Computed values

EAM (force field) run on Fe-Pt-Co compound FePt4Co3 (space group P-4m2, tetragonal), +0.75% biaxial strain in the (001) plane finished: average volume per atom = 12.9 Å³/atom
PET-OMAD-S (machine-learned potential) run on indium aluminum arsenide (In2AlAs3) (space group Cc, monoclinic) finished: average volume per atom = 26.3 Å³/atom
PBE+D3(BJ) run on HfSn3Se8 (space group P-3m1), -1.2% biaxial strain in the (0001) plane finished: average volume per atom = 25.1 Å³/atom
PET-OMat-S (machine-learned potential) run on Nb-Mo-Ni-Al compound Nb3Mo3NiAl (space group Pmm2, orthorhombic) finished: average volume per atom = 16.0 Å³/atom